| Formula | Symmetry | Functional | Imaginary part of the dielectric constant due to interband transitions at 0.5 eV | Imaginary part of the dielectric constant due to interband transitions at 0.75 eV | Imaginary part of the dielectric constant due to interband transitions at 1 eV | Imaginary part of the dielectric constant due to interband transitions at 1.25 eV | Imaginary part of the dielectric constant due to interband transitions at 1.5 eV | Imaginary part of the dielectric constant due to interband transitions at 2 eV |
|---|---|---|---|---|---|---|---|---|
| Fe12As5 | R32 | DFT (r2SCAN) | 80 | 63 | 45 | 39 | 31 | 20 |